DFT results

compound	space group	theory	result
Li2Ni3F8	R-3m, no. 166	r2SCAN+U	E_f -2.53 eV atom⁻¹
La3Bi5O8Te4	Cm, no. 8	r2SCAN with spin-orbit coupling	r2SCAN+SOC band gap 0.95 eV
Ca2PtH5	Cmmm, no. 65	r2SCAN	E_f -0.64 eV atom⁻¹
EuAl2S4	Cccm, no. 66	r2SCAN	V/N 23.1 Å3/atom
Y12Ni5Si2	Imm2	r2SCAN	magnetic moment per atom 0.03 μB per atom
LaCu3S3	Cmcm, no. 63	PBE	magnetic moment per atom 0.00 μB per atom
CsAg3S2	C2/m, no. 12	r2SCAN+rVV10	mass density 6.08 g/cc; E_hull (compound itself excluded from the hull) -16 meV/atom; cohesive energy (E_coh) 3.25 eV atom⁻¹
GdPtIn	P-62m, no. 189	PBE	V/N 22.6 Å3/atom